Calculated properties

Pca21-phase Hf<sub>0.5</sub>Zr<sub>0.5</sub>O<sub>2</sub> doped with 3.12% La and 3.12% Gd (cation-site basis) and containing 1.56% compensating O vacancies (O-site basis), zero stress, one Hf<sub>15</sub>Zr<sub>15</sub>LaGdO<sub>63</sub> special quasirandom structure (SQS); r2SCAN+rVV10 (remark: not checked against measurements); lattice parameter a 5.272 Å; lattice constant b 5.058 Å; unit-cell dimension along the c axis 5.098 Å
F_O defect in a-In-Ga-Zn-O with a cation ratio of In:Ga:Zn = 3:1:2, on a threefold O site with In neighbors at 2.07, 2.13 and 2.15 Å in the pristine host, Fermi energy at the conduction band edge, with respect to ½F<sub>2</sub> and ½O<sub>2</sub>; HISS (remark: a learned potential made the glass; not checked against measurements; one site in one model; the ion has left its site, so it's more like an interstitial near a neutral vacancy); ΔE<sub>f</sub> (charge -1) 0.06 eV
a-SiO<sub>2</sub> with an OH site density of 4.1 sites/nm², (cyclopentadienyl)tris(dimethylamido)hafnium adsorbed on a full inhibitor layer of butyl(dimethylamino)dimethylsilane (bound by SiMe2(nBu)(NMe2) + H* → SiC6H15* + C2H7N; 2.1 per nm²), 1.45 nm² surface unit cell; transition-state theory on optB88-vdW//r2SCAN+rVV10 (remark: not checked against measurements; one patch of a glass that a learned potential made; the slab has a lower form; with estimated vibrations); Arrhenius activation energy E<sub>a</sub>,des for desorption of the intact molecule, T = 250 °C 0.99 eV; lg(k<sub>des</sub>/s⁻¹), molecular desorption, T = 150 °C 7.3; lg(k<sub>des</sub>/s⁻¹), molecular desorption, T = 250 °C 9.6; lg(k<sub>des</sub>/s⁻¹), molecular desorption, T = 350 °C 11.1
bare Si(100), with buckled dimers (p(2×2)), reaction MoCl5 → MoCl4* + Cl* (dissociative adsorption), 1.18 nm² cell; rev-vdW-DF2//r2SCAN+rVV10 (remark: not checked against measurements; an electron probably moves on adsorption; the surface has already gained unpaired spins); pre-reaction adsorption energy, negative when bound -3.51 eV